DFT results

Crystal; Symmetry; Method; Magnetic moment [μB per atom]
CuWSi2; Cm, #8; DFT (r2SCAN); 0.0